First-principles data

Formula; Space group; Theory; Result
Pd12Au3In; P4/mmm, tetragonal; DFT-r2SCAN; "sizes of spin moments (with spin-orbit coupling, Pd) 0.07 μB; net spin moment (with spin-orbit coupling) 0.81 μB per formula unit"
Ca7Ge6; Pnma, orthorhombic; DFT-r2SCAN; "shear modulus 31.5 GPa; Young's modulus 77.0 GPa; Poisson ratio 0.22; density 3.57 g/cm³; hydrostatic bulk modulus 45.7 GPa; universal anisotropy index 0.17"
Sc6P2S3; C2/m, monoclinic; DFT-r2SCAN; states at the Fermi level 0.46 per eV per atom
TlCuPuBr5; C2/c; r²SCAN+U; formation energy -1.30 eV/atom
PdPtCu; I4mm, tetragonal; DFT-r2SCAN; states at the Fermi level 1.15 per eV per atom
EuCuGa3; I4mm, tetragonal; DFT-r2SCAN; "states at the Fermi level per eV per atom of its element (Eu 5d) 0.50; states at the Fermi level per eV per atom of its element (Eu 4f) 0.98; states at the Fermi level per eV per atom of its element (Cu 3d) 0.10; states at the Fermi level per eV per atom of its element (Ga 4s) 0.047; states at the Fermi level per eV per atom of its element (Ga 4p) 0.27"
Rb3Mg2Cl7; I4/mmm, tetragonal; r²SCAN+rVV10; "shear modulus 13.9 GPa; Young's modulus 36.0 GPa; Poisson ratio 0.30; density 2.87 g/cm³; hydrostatic bulk modulus 30.0 GPa; universal anisotropy index 1.0"
RbBr·H2O; Pmma, orthorhombic; r²SCAN+rVV10; "electrons per atom (filled shells, Rb 4p) 6.0; band centre from the valence band top (filled shells, Rb 4p) -8.59 eV; electrons per atom (filled shells, O 2p) 5.1; band centre from the valence band top (filled shells, O 2p) -3.50 eV; electrons per atom (filled shells, H 1s) 0.4; band centre from the valence band top (filled shells, H 1s) -6.36 eV"